First-principles data

Ge(100)-(2×1) with one OH and one H on each dimer, all OH on the same side of the dimer row, after replacing 3.1 OH per nm² by Cl, reaction OH(surface) + HCl(g) → Cl(surface) + H2O(g), surface area of 1.28 nm² per cell
functional: rev-vdW-DF2//r²SCAN+rVV10
remark: r2SCAN+rVV10 missed its lab check on metals
mean differential reaction energy over the range from zero to this coverage: -0.60 eV
coverage-averaged reaction energy, 2.3 nm⁻² → this coverage: -0.62 eV

14.9 O/nm² adsorbed on the initially bare 4H-SiC (11-20) surface, reaction H2O(g) → O(surface) + H2(g), surface area of 1.07 nm² per cell
functional: HSE06//r²SCAN+rVV10
remark: r2SCAN+rVV10 missed its lab check on metals; a lower structure may exist; a rebuilt layer, which a real surface needn't reach
mean differential reaction energy over the range from zero to this coverage: -1.18 eV